Calculated properties

1. a-InGaZnO4 cooled at a rate of 270 × 10¹² K/s, Zn atom (bonded to 4 O at 1.90 to 2.00 Å), defect-free, quenched sample 1: HSE06 on r2SCAN geometries (remark: such values missed their lab check; a learned potential made the glass) ⁶⁷Zn quadrupole coupling C_Q (eQV_zz/h) -22.5 MHz